Calculated properties

With r²SCAN+rVV10, we obtain for the etch step (*O)3Zr(OH) + HF(g) + H2O(g) → (*O)3ZrF + H2O(g) + H2O(g) (HF replacing OH, with H2O as the proton's relay; Zr in place of the reacting Si atom) on SiO2(101) surface in the α-cristobalite phase with a silanol number of 4.9 OH/nm² (single silanols) (periodic slab with a lateral area of 1.63 nm²) (remark: the saddle covers only a later part of the step; the saddle may be that of another motion; charges from the smooth valence density) a Bader charge of the reacting Zr atom at the transition state of 2.67 e and a Bader charge of the reacting F atom at the transition state of -0.74 e.

With r²SCAN+rVV10, we obtain for the reaction C3H9OSi* + H2 → C3H10OSi + H* at a full inhibitor layer of (dimethylamino)trimethylsilane (bound by SiMe3(NMe2) + H* → SiC3H9* + C2H7N; 3.0 per nm²) on hydroxylated monoclinic ZrO2(-111), with 4.5 bridging OH per nm² (1.33 nm² cell) a Bader charge of the reacting Zr atom at the transition state of 2.64 e and a Bader charge of the reacting O atom at the transition state of -1.47 e.

Calculations on the reaction Zr(NMe2)4 → Zr(NMe2)3* + NMe2* (Zr(NMe2)4 = tetrakis(dimethylamido)zirconium) at a full inhibitor layer of acetic acid (bound by AcOH → C2H3O2* + ½ H2; 6.7 per nm²), less one molecule per cell, on clean (111) surface of copper (lateral cell area: 1.48 nm²) with r²SCAN+rVV10 (remark: the inhibitors move aside, over an unknown barrier) yield a Bader charge of the reacting Zr atom at the transition state of 2.53 e and a Bader charge of the reacting N atom at the transition state of -1.06 e.

Calculations on the ligand transfer F* + Al(CH3)3 → CH3* + AlF(CH3)2, which hands CH3 to a top Zr atom (originally bonded to 6 F) on β-phase ZrF4(100) (lateral cell area of 1.54 nm²) with r²SCAN+rVV10 yield a Bader charge of the reacting Zr atom at the transition state of 2.77 e, a Bader charge of the reacting F atom at the transition state of -0.86 e, a Bader charge of the reacting Al atom at the transition state of 2.41 e and a Bader charge of the reacting C atom at the transition state of -0.52 e.